First-principles data

We ran LAK on BaTeSe2 [P4mm] (-2% biaxial strain in the (001) plane) and found that its mean atomic volume is 32 A^3/atom.
When ScHfAl4 [F-43m] is calculated with PET-OMat-S (machine-learned potential), the formation energy from the elements is -0.5 eV/atom.
When VSeTe [#156] is calculated with LDA, the net magnetic moment μ is 0.3 μB/atom.
When MgAl<sub>2</sub>HfO<sub>6</sub> [#146] (at the lattice parameters of MgSc<sub>2</sub>HfO<sub>6</sub>) is calculated with HSE06+BSE, the index of refraction at 589 nm (excitons included) is 2.018.
We ran r2SCAN+D4 on K<sub>3</sub>RbI<sub>4</sub> [#65] and found that its min. optical phonon freq. at Γ (imag. as negative) is 28.69 cm-1, its mean electronic dielectric constant ε<sub>∞</sub> is 2.729 and its mean long-wavelength refractive index is 1.652.
When CaPdF<sub>6</sub> [#225] ((111) in-plane biaxial strain of +3%, no out-of-plane cell relaxation) is calculated with LC-ωPBE, the calculated bandgap energy is 10.1 eV.
When CoAuCu [#156] (+3% (11-20) biaxial strain) is calculated with HSE06, the min. optical phonon freq. at Γ (imag. as negative) is -26.80 cm-1.
We ran rVV10 on Ga4Se5S [Cm] and found that its formation energy from the elements is -0.5 eV/atom.
We ran r2SCAN on MgInAlSe<sub>4</sub> [#82] (+1% (110) biaxial strain) and found that its strain energy is 1.123 meV/atom and its ⟨σ<sub>∥</sub>⟩ (tension positive) is 0.655 GPa.
When LaAgMgIn<sub>4</sub> [#123] is calculated with HSE06, the min. optical phonon freq. at Γ (imag. as negative) is 58.03 cm-1.
We ran AM05 on RbLiHgTe [#216] (remark: without LO-TO splitting) and found that its highest Γ-point phonon frequency is 124 cm-1.
When LiZnH<sub>3</sub> [#167] is calculated with r2SCAN, the formation energy from the elements is -0.1 eV/atom.